Simulation summary

Cs$_2$NpBr$_5$Cl [I4mm, #107] / r2SCAN+U / unsigned quadrupole coupling constant (QCC) of Cl: 6.39 MHz / highest pure quadrupole resonance frequency of chlorine: 3.19 MHz
RhSn$_2$ [I4/mcm, #140] / r²SCAN / plasma frequency: 5.01 eV / root-mean-square Fermi velocity: 7.17 ×10⁵ m/s / interconnect figure of merit ρλ: 15.4 ×10⁻¹⁶ Ω m² / ω$_p$,min: 4.26 eV / maximum plasma frequency: 5.35 eV / ρ × λ (best axis): 14.0 ×10⁻¹⁶ Ω m²